A surface Hf atom (bonded to 4 O, and to Br of the adsorbate; 0.8 Å below the adsorbate-free surface's top heavy atom) beside reacted HBr (split into Br (on Hf) and H (on O)) on bare monoclinic HfO2(001) (coverage 0.95 per nm²) was studied in r2SCAN ΔSCF on r2SCAN+rVV10 geometries (remark: its lab check passed, but had no case like this; the surface is metastable, as it has a lower form; other products may be lower; less sure for a transition metal in a compound), where its Hf 4f7/2 core-level shift with respect to the substrate line equals -0.07 eV, its initial-state contribution to the Hf 4f7/2 core-level shift relative to the substrate peak equals -0.22 eV and its relaxation contribution to the Hf 4f7/2 chemical shift with respect to the substrate peak equals 0.15 eV.